Computed values

formula; symmetry; theory; remark; hole mass (harmonic mean over directions) [m_e]
AlInScN₃; #156; WC; doubtful; 0.686
ZnCd4SSeTe3; Cm; HSE06; doubtful; 0.259